Computed values

- a single Cu adatom at a B step (with a triangular microfacet), with Bi in every second site of its edge, of Cu(111): DFT (PBEsol) (remark: the same calculation in r2SCAN+rVV10 missed its lab check on metal adatoms; the adatom is metastable, as it's lower once it enters or rearranges the surface; the adatom is partly embedded, or the surface buckles under it; the added element's arrangement is assumed) adatom adsorption energy at the lower step edge, referenced to the isolated atom (negative if bound) -3.560 eV
- single Rh adatom at a B-type step on Rh(111): RPBE (remark: the same calculation in r2SCAN+rVV10 missed its lab check on metal adatoms) adatom adsorption energy at the lower step edge, referenced to the isolated atom (negative if bound) -4.452 eV